formula; symmetry; case; theory; remark; result
Sn2Ba3P4; P21/c, No. 14; neutral Ba vacancy defect (Vac_Ba), Wyckoff 4e, x = 0.26, y = 0.07, z = 0.51, barium-rich growth conditions; r2SCAN+rVV10; -; total magnetic moment change ΔM 0.0 μB
CaCN2; R-3m; Na on Ca's site; r2SCAN with HSE06 band edges; further charges may be stable; "ZPL energy for electron capture by the 0 charge state 3.96 eV; lattice relaxation energy for electron capture by the 0 charge state 0.75 eV; average phonon energy for electron capture in charge state 0 61 meV; lower bound on the Huang–Rhys factor S for electron capture in charge state 0 12.2; configuration-coordinate crossing-point barrier for electron capture by the 0 charge state 3.47 eV; emission peak energy for radiative electron capture in charge state 0 3.22 eV"
BaMo4O16P2; I-42m, No. 121; Cl replacing O (Cl_O), 8i, frac. coords. 0.14 0.14 0.22, growth conditions minimizing the defect's E_form; r2SCAN with HSE06 band edges; further charges may be stable; ΔH_f (E_F = E_VBM + E_g/2) 1.55 eV
CoYbC2; Amm2, No. 38; -; DFT (r2SCAN); -; net magnetic moment μ 0.23 μB/atom
VBaO3 (100) surface; Pm-3m, No. 221; half a layer of VO2 termination above BaO; DFT (r2SCAN); -; surface energy 1.16 J/m^2
La4B2CI5; C2/m; (100) surface, ending in 2 I over LaI2; r2SCAN+rVV10; -; mean tensile surface stress (τ_11 + τ_22)/2 0.0 N/m
TaBa2O5 (101) surface; Pnma, No. 62; 2 O termination above Ba; DFT (r2SCAN); -; perpendicular relaxation of the outermost oxygen atoms away from the slab's central plane -0.12 Å
BaAg2O2; I41/amd; F on O's site; r2SCAN with HSE06 band edges; -; "(+1/0) CTL above the VBM 2.08 eV; (+1/0) CTL below the CBM 0.98 eV; (0/-1) CTL above the VBM 2.14 eV; (0/-1) CTL below the CBM 0.92 eV"